Calculated properties

RPBE//rev-vdW-DF2 predicts that the reaction Mo(C6H6)(CO)3* + O* → Mo(CO)3* + cyclo[CH(O)CHCHCHCHCH]* on Mo(110) (remark: this method puts whole depositions too far uphill) has a ΔE$_r$ (each adsorbed species calculated separately) of 1.48 eV.
rev-vdW-DF2 gives the reaction Ru(Cp)* → Ru* + (Cp)* on Ru(10-15) (remark: this method puts whole depositions too far uphill) a ΔE$_r$ (each adsorbed species calculated separately) of 0.29 eV.
HSE06-D3(BJ)//r2SCAN+rVV10 gives the reaction O-[C3H9Si]* + MoCp2H2 → O-MoH(C5H5)2* + [C3H9Si]H (MoCp2H2 = bis(cyclopentadienyl)dihydridomolybdenum) at a full inhibitor layer of (dimethylamino)trimethylsilane (bound by SiMe3(NMe2) + H* → SiC3H9* + C2H7N; 2.8 per nm²) on amorphous SiO$_2$ with 4.1 OH/nm² (surface cell area 1.45 nm²) (remark: not checked against measurements; one patch of a glass that a learned potential made; the slab has a lower form) a ΔE$_{rxn}$ (separated reactants → adsorbed products) of 1.41 eV and a ΔE$_r$ for non-interacting reactants going to non-interacting products of 0.86 eV.
r2SCAN+rVV10//rev-vdW-DF2 gives the surface reaction CNH(ads) → NH(ads) + C(ads) on carbon-covered Rh(111) (4.0 C atoms/nm²) (supercell area of 1.01 nm²) (remark: not checked against measurements; the layer rearranges into a higher form than its reference, and a lower one may exist; the slab's lower magnetic state isn't used) a ΔE$_r$ (each adsorbed species calculated separately) of 0.22 eV.
optB88-vdW//rev-vdW-DF2 predicts that the C$_2$H$_5$* → CH$_3$CH* + H* step on ruthenium/silicon-terminated CsCl-type RuSi(110) (remark: not checked against measurements) has a ΔE$_r$ (each adsorbed species calculated separately) of 0.61 eV.
rev-vdW-DF2 gives the surface reaction CCHCHCO_ads → CCCHCO_ads + H_ads on single-crystal W(110) (remark: not checked against measurements) a ΔE$_r$ (each adsorbed species calculated separately) of 0.02 eV.